Sc$_{2}$ZrPdCu$_{2}$Al$_{3}$ (Amm2, No. 38) was studied in DFT (r2SCAN), where its unscreened Drude ħω_p equals 3.49 eV, its lowest principal unscreened plasma frequency equals 3.16 eV, its first (lowest) plasmon energy equals 14.90 eV, its localized surface plasmon resonance quality factor −ε$_{1}$/ε$_{2}$ at 633 nm equals 0.03, its solar absorptance at zero transmittance equals 43 % and its luminous transmittance T$_{lum}$ for a 10 nm thin film equals 27 %.

Within DFT (r2SCAN), Rb$_{3}$Tl$_{3}$CdF$_{8}$ (R-3m, No. 166) is found to have a m$_{h}$* (ab plane) of 12 m0 and a hole mass parallel to the c-axis of 20 m0.

Within DFT (r2SCAN), Y$_{2}$Ti$_{2}$Co$_{15}$ (R-3m, No. 166) is found to have a partial DOS of Y 4d states at E$_{F}$ per eV and Y atom of 0.43, a partial DOS of Ti 3d states at E$_{F}$ per eV and Ti atom of 0.72 and a partial DOS of Co 3d states at E$_{F}$ per eV and Co atom of 0.53.

Within DFT (r2SCAN), Ti$_{5}$Bi$_{2}$ (C2/m, No. 12) is found to have a bulk modulus of 106 GPa.

Within DFT (r2SCAN), YMn8Fe4 (Cm) is found to have a stiffness matrix element C$_{11}$ of 157 GPa, a stiffness matrix element C$_{12}$ of 24.0 GPa, a stiffness matrix element C$_{13}$ of 58.5 GPa, a stiffness matrix element C$_{22}$ of 203 GPa, a stiffness matrix element C$_{23}$ of 27.3 GPa and a stiffness matrix element C$_{33}$ of 150 GPa.

Within hybrid DFT (HSE06), Tm5(BO3)2F9 (C2/c) (remark: 4f levels left out) is found to have a calculated bandgap energy of 8.1 eV.

Nd$_{2}$MgRuO$_{6}$ (P2$_{1}$/c, No. 14) was studied in DFT (r2SCAN) (remark: 4f moments left out), where its d ln μ/d ln V of the magnetic moment μ equals 0.08 and its bulk modulus −V(∂P/∂V) equals 165 GPa.

Zr2MoPd (P4/mmm) was studied in DFT (r2SCAN), where its absorptive part ε$_{2}$ of the interband dielectric function averaged from 800 to 2500 nm equals 42.

EuAuIn (Pnma, No. 62) was studied in DFT (r2SCAN), where its ΔH$_{f}$ equals -0.8 eV/atom.

Within r2SCAN+rVV10, NiCoSe$_{2}$ (P-4m2, No. 115) is found to have a ΔH$_{f}$ of -0.3 eV/atom.

CrPd3H (Pm-3m) was studied in DFT (r2SCAN), where its calculated bandgap energy equals 0.0 eV.

When Na2In2SiS6 (Cc) is measured, the density is 3.065 g/cm³ (monoclinic, single crystal, X-ray density). Na$_{2}$In$_{2}$SiS$_{6}$ (Cc, No. 9) was studied in DFT (r2SCAN), where its shear elastic modulus equals 10.8 GPa, its Young's modulus (Y) equals 28.3 GPa, its ν equals 0.31, its ρ$_{calc}$ equals 2.96 g/cc, its bulk modulus −V(∂P/∂V) equals 23.9 GPa and its elastic anisotropy (universal index) equals 0.93.